First-principles data

With r2SCAN-D4//ωB97M-V, we obtain for the gas-phase reaction Ti(vinyl)Cl3 → TiHCl3 + C2H2 (remark: not checked against measurements; the saddle lies below the separated products) an activation enthalpy at 298 K (one step) of 189.3 kJ/mol.

With r2SCAN, we obtain for the γ-line for a rigid shift of 1/2[1$\bar{1}$0] on the (111) plane of cubic gallium arsenide (F$\bar{4}$3m, #216) (shuffle-set slip, ε$_{zz}$ = +3% (z along the slip-plane normal), with the work term for the corresponding constant stress) (remark: not checked against measurements) a unstable stacking fault energy (also relaxed sideways) of 1240 mJ/m² and a fraction of the slip at the energy's maximum (also relaxed sideways) of 0.5.